Task: estimate the revTPSS result for Pd2 Sc1 Zn2 (space group P-3m1, trigonal).
Answer: density of electronic states g(E) within roughly 0.2 eV on either side of the Fermi level 0.498 states/eV per atom

Task: estimate the PBEsol result for ordered Al2CS0.5Se0.5 (space group I-4, tetragonal).
Answer: harmonic mean of the directional hole effective masses 0.429 m_0, isotropic shear modulus μ (Hill approximation) 63.74 GPa, isotropic Young's modulus in the Voigt–Reuss–Hill (VRH) scheme 160.6 GPa, C11 169.4 GPa and C12 78.64 GPa

Q: What does HISS give for ordered In0.5Ga0.5As (space group P4/nmm, tetragonal)?
A: The theoretical band-gap energy is 0.00 eV.
Measurements on In0.5Ga0.5As (alloy, F-43m) find a band gap of 0.72 eV (polycrystal, 300 K, direct, n = 5e16 to 2.5e18 cm-3, photoconductivity).

Task: estimate the PBEsol result for C4 Nb2 Ru1 W1 (space group P3m1, trigonal).
Answer: C33 777.7 GPa, C44 150.7 GPa, VRH Poisson's ratio 0.279, polycrystalline P-wave velocity 7.398 km s⁻¹, transverse sound velocity v_t of the polycrystalline aggregate 4.097 km s⁻¹ and Debye temperature derived from elastic moduli 618.5 K

Q: What does HSEsol give for Lu1 Zr4 (space group I4/m, tetragonal) (lattice parameters set to ScZr4 values)?
A: The theoretical band-gap energy is 0.00 eV.

Q: What does rVV10 give for β-GaSe (space group P63/mmc) (-1.5% uniaxial strain along [1-100])?
A: The ΔE vs. the undeformed cell is 1.441 meV atom⁻¹ and the uniaxial stress σ (positive in tension) is -1.200 GPa.

Q: What does r2SCAN give for ordered Rb0.5Na0.5IO3 (space group Pm, monoclinic)?
A: The lowest q = 0 optical phonon frequency ν_opt (minus sign if imaginary) is -56.36 cm⁻¹.

Q: What does r2SCANh give for Mg1 O3 Sn1 (space group C2/m, monoclinic)?
A: The theoretical band-gap energy is 3.74 eV.
When Mg1 O3 Sn1 (phase not stated) is measured, the optical gap is 3.38 eV (film, direct allowed, spray-deposited from 1:1 Mg:Sn solution, annealed at 500 C, Tauc plot).